Within ωB97M-V//ωB97X-D3(BJ), the MoF$_5$⁺ + CF$_3$ + 2e⁻ channel in electron ionization of gas-phase Mo(CF$_3$)F$_5$ (remark: not checked against measurements) is found to have a thermochemical threshold energy at 0 K of 11.06 eV. Within r²SCAN+rVV10, SiMe3(OMe) adsorbed on hydroxylated anatase TiO2(001), with 4.7 terminal OH per nm² (adsorbed as the whole molecule, 0.78 per square nanometre) (remark: the real surface's reconstruction is left out) is found to have a deformation energy of the surface of 0.08 eV, a deformation energy of the adsorbate of 0.03 eV, an interaction energy of the deformed adsorbate and surface of -0.97 eV and a nonlocal dispersion term of the adsorption energy of -0.32 eV. Within ωB97X-D3(BJ), gaseous BH2(AsH3)⁺ (singlet, cation of: (arsine)dihydridoboron) is found to have a zero-point energy of 1.237 eV, a lowest harmonic wavenumber of 41 cm-1 and a highest harmonic wavenumber of 2830 cm-1. the bond scission of adsorbed CH$_3$CH$_2$CH$_2$C that gives CH$_3$CH$_2$CHC* and H* on molybdenum (110) was studied in harmonic transition-state theory on r²SCAN+rVV10//rev-vdW-DF2 (remark: the same calculation in rev-vdW-DF2 missed its lab check on barriers), where its log10 of the forward rate constant in s⁻¹ (200 °C) equals 9.7, its log10 of the forward rate constant in s⁻¹ (300 °C) equals 10.2, its log10 of the forward rate constant in s⁻¹ (400 °C) equals 10.6 and its log10 of the backward rate constant in s⁻¹ (300 °C, per site at unit coverages) equals 6.8. An Al vacancy (V$_{\mathrm{Al}}$) in corundum (Al$_2$O$_3$) (N↑ − N↓ equivalent to 3 μB at q = 0 and 2 μB at q = -1) was studied in HISS (remark: the spin is unsure; the carrier changes its orbital on the way; such barriers missed their lab check, and real ones can be far lower), where its Marcus capture barrier (hole capture at charge -1) equals 0.04 eV. Within r²SCAN+rVV10//rev-vdW-DF2, RuF3 on CsCl-type RuSi(110) terminated by both Ru and Si (remark: the same calculation in rev-vdW-DF2 missed its lab check on binding energies) is found to have a harmonic free energy of adsorption at 10 Pa (200 °C) of -2.37 eV, a harmonic free energy of adsorption at 10 Pa (300 °C) of -2.06 eV and a harmonic free energy of adsorption at 10 Pa (400 °C) of -1.75 eV. Within HSE06 on r²SCAN geometries, an O atom (bonded to 3 In and 1 Ga; 3.53 Å from the defect) at interstitial H (charge -1; as H on metal; nearest metals In at 1.8 Å, In at 2.1 Å, In at 2.8 Å, In at 2.8 Å and In at 2.8 Å) in amorphous multicomponent oxide with In, Ga and Zn cations in a mole ratio of 10:1:1 (remark: such values missed their lab check; a learned potential made the glass; usually not the lowest form at this charge) is found to have a quadrupole coupling C_Q of ¹⁷O of 2.33 MHz. Within rev-vdW-DF2, an adsorbed H atom on the Si-terminated TiSi(210) surface (b < c < a) is found to have a shortest bond from adsorbate H to surface Si of 1.77 Å and a shortest bond from adsorbate H to surface Ti of 1.94 Å. Within HSE06, interstitial F diffusion in GaAs (gallium arsenide) (path: the lowest for long-range travel, charge -1) (remark: the same calculation in r2SCAN missed its lab check) is found to have a migration volume (positive if pressure raises the barrier) of 1.0 Å³, a slope of the migration barrier with tensile biaxial strain in the (001) plane of -5 meV/%, a slope of the migration barrier with tensile strain under uniaxial stress along [110] (minimum over orientations) of -29 meV/% and a slope of the migration barrier with tensile strain under uniaxial stress along [110] (maximum over orientations) of 23 meV/%. Within r2SCAN, SiGe (F-43m) with 6.25% of the Ge atoms replaced by Tl (1.5×10²¹ cm⁻³) (ordered alloy supercell, periodic charge-neutral doping, pristine r2SCAN lattice constants, SOC not included) (remark: not checked against measurements; the mass is rough, as the band is strongly mixed) is found to have a band velocity relative to the undoped band's (corrected for the array's band folding, at the Fermi surface) of 0.99. the homogeneous gas-phase ligand-transfer reaction [Ni(allyl)(Cp)] + AlH$_3$ → [NiH(Cp)] + AlH$_2$(CH$_2$CHCH$_2$) was studied in ωB97M-V//ωB97X-D3(BJ) (remark: not checked against measurements; part of the path wasn't followed, so the barrier may be higher), where its transition-state enthalpy at 298 K (relative to the separated reactants, triplet path, step 1 of 2) equals -53.8 kJ/mol. Within RPBE on r²SCAN geometries, an extra Ru atom in amorphous W39Si23N38 (relaxed from the largest voids, mean over sites) (remark: the same calculation in r2SCAN missed its lab check; a learned potential made the glass; the electronic state varies in some hops; the glass settled further at some sites; single hops understate the barrier to diffusion) is found to have a barrier of the easiest single hop of 1.75 eV and a solution energy at the easiest hop's saddle (against bulk Ru) of 2.20 eV.